First-principles data

Q: What does r²SCAN ΔSCF on r²SCAN+rVV10 geometries give for a surface Al atom (bonded to F and 4 O, and to O of the adsorbate; 1.8 Å below the adsorbate-free surface's top heavy atom) beside intact adsorbed W(CO)6 on amorphous Al2O3 with 7.2 F per nm² (coverage 0.90 per nm²) (remark: its lab check passed, but had no case like this; one small patch, and a learned potential made the glass; the surface is metastable, as it has a lower form)?
A: The Al 2p3/2 binding energy shift relative to the substrate peak is 0.76 eV, the initial-state contribution to the Al 2p3/2 core-level shift relative to the substrate peak is 0.73 eV and the relaxation contribution to the Al 2p3/2 chemical shift with respect to the substrate peak is 0.03 eV.